Calculated properties

According to r²SCAN ΔSCF on r²SCAN+rVV10 geometries, a C atom (in a molecule with no bond to the surface; bonded to H and 2 C; one of 4 alike) of intact adsorbed benzotriazole on a-SiO2 with CH3 bonded to surface Si at 4.1 groups/nm² (surface coverage 0.69 nm⁻²) (remark: its lab check passed, but had no case like this; one small patch, and a learned potential made the glass) has a C 1s binding energy (referenced to the vacuum level of the adsorbate-free surface, calibrated to one measured line) of 289.31 eV.